{"formula": "NbHfNO3", "sg": "No. 4", "xc": "SCAN", "remark": "doubtful", "average electron effective mass [m0]": 2.10}
{"formula": "TiSiO4", "sg": "No. 186", "case": "in the SnSiO4 lattice", "xc": "DFT-LDA", "calculated E_g^dir [eV]": 3.585}